Computed values

crystal, space group, method, remark, maximum phonon frequency without LO-TO splitting [1/cm], E_ZPE [eV per atom], "vibrational entropy S_vib(298 K), per mol f.u. [J/(mol K)]"
Cu4Al, P213, rev-vdW-DF2, -, 356, 0.033, 164.1
HfZn22, Fd-3m, rev-vdW-DF2, -, 271, 0.022, 987.0
Hf3Al2, P42/mnm, rev-vdW-DF2, -, 396, 0.032, 178.4
L12 TiZn3, Pm-3m, rev-vdW-DF2, -, 271, 0.029, 136.8
Ti7Br16, Pnnm, rev-vdW-DF2, has imaginary modes; open d shells are described poorly without a U, 316, 0.028, 860.4
Pd3P, Pnma, rev-vdW-DF2, -, 397, 0.031, 144.4
VBr2, C2/m, rev-vdW-DF2, open d shells are described poorly without a U, 252, 0.027, 112.4
Ni3Si2, Cmcm, rev-vdW-DF2, -, 436, 0.043, 132.6
beta1-PdZn, -, rev-vdW-DF2, -, 221, 0.026, 72.9
FeB-type TiSi, -, rev-vdW-DF2, -, 451, 0.054, 40.8
β-V2H, C2/m, rev-vdW-DF2, -, 1876, 0.080, 61.7
ScCl3, R-3, rev-vdW-DF2, has imaginary modes, 356, 0.034, 133.1
tetragonal Pt3Al, P4/mbm, rev-vdW-DF2, -, 331, 0.028, 147.8
B2 IrAl, Pm-3m, rev-vdW-DF2, -, 424, 0.041, 55.9
Nb5Si3, I4/mcm, rev-vdW-DF2, -, 462, 0.046, 196.2
CdCl2-type NiCl2, -, rev-vdW-DF2, open d shells are described poorly without a U, 262, 0.035, 91.7